When Na3AlAs2 (sodium aluminum arsenide) (Ibam) is calculated with an optimally tuned hybrid with spin-orbit coupling, the calculated bandgap is 2.10 eV.
When CaCu2O4 (calcium copper oxide) (I4_1/a) is calculated with HSE, the calculated bandgap is 2.27 eV.